DFT results

We ran r2SCAN+rVV10//rev-vdW-DF2 on CH3C(CH)C(CH2)CH3(a) → CH3C(C)C(CH2)CH3(a) + H(a) on the Ru(0001) facet (remark: not checked against measurements) and found that its reaction energy relative to isolated adsorbed species, without coadsorbate interactions is -0.37 eV.
We ran RPBE//rev-vdW-DF2 on CCHCHCC* dissociation into CHCHC* and C2* on Mo(321) (remark: not checked against measurements) and found that its reaction energy relative to isolated adsorbed species, without coadsorbate interactions is -0.39 eV.